{"compound": "Bi1 In1 Sb4 Te9", "system": "nanosheet, +0.8% biaxial strain in its plane", "method": "GGA-PBE", "electron effective mass m* [mₑ]": 0.56}